Calculated properties

Calculations on Ta3TiV4Si4 (I4mm) with r2SCAN meta-GGA (remark: doubtful) yield an energy of mixing from TaVSi and TiVSi in the P4/nmm structure of -14.30 meV/atom.
With DFT (PBEsol), we obtain for a neutral Tl interstitial in ThTl2F6 (P-62m) (27-atom cell) (remark: doubtful: the k-mesh, or the interpolation on it, may be too coarse) a net spin moment of the cell of 0.182 μB and a largest spin moment on one atom of 0.021 μB.
With PET-OMAD-S (machine-learned potential), we obtain for Cd substituting for Ga in NbPt9Ga2 (P4/mmm) (1 in 4) a substitution energy of 0.90 eV.
With r2SCAN+rVV10, we obtain for a calcium substitutional on platinum (Ca_Pt) in rhombohedral PtTe (R-3m, no. 166) (x_Ca = 3.85%) a lattice constant a of 3.988 Å, a lattice constant c of 20.35 Å, a mean distance from the doped site to its 6 nearest neighbours of 2.961 Å and a change in volume per atom of 1.798 %.